DFT results

## Cu4SeSO10 [Cm, monoclinic]
revPBE+D3(BJ) results
remark: doubtful: it includes the strain energy of another functional's geometry
enthalpy of mixing ΔH_mix from the C2/m end members Cu2SO5 and Cu2SeO5: -1.989 meV/atom